hybrid DFT (HSE06) predicts that a Si atom (bonded to 1 H at 1.53 Å, 1 O at 1.75 Å and 3 Si at 2.34 to 2.53 Å; bonded to the added H; 2.3 Å into the Si from the interface) at a regular Si-Si bond with added H (charge -1; 1.6 Å into the Si from the interface) in a stack of atomistic model 2 of SiO2 on the (001) surface of silicon (remark: one small model of the interface) has a net charge on Si from ground-state IAO population analysis of 0.42 e.

hybrid DFT (HSE06) gives a Si atom (bonded to 4 O at 1.61 to 1.62 Å; 5.6 Å into the amorphous SiO2 from the interface at the C face (000-1) of 4H-SiC) in a stack of SiO2 on the {0001} faces of 4H-SiC (structural model 3) (remark: one small model of the interface) a net charge on Si from ground-state IAO population analysis of 1.86 e.

hybrid DFT (HSE06) gives a Si atom (bonded to 4 Si at 2.35 to 2.36 Å; 7.2 Å into the Si from the Si/SiO2 interface at the channel's lower face) in a stack of La-doped HfO2/SiO2 on Si(001) (remark: one small model of the interface) a net charge on Si from ground-state IAO population analysis of 0.00 e.

hybrid DFT (HSE06) predicts that a Si atom (bonded to 2 Si at 2.33 to 2.34 Å and 2 Ge at 2.38 Å; 8.7 Å into the Si0.75Ge0.25 from the interface) in a stack of nitrided SiO2 on Si0.75Ge0.25(110) strained to Si (remark: one small model of the interface) has a net charge on Si from ground-state IAO population analysis of 0.04 e.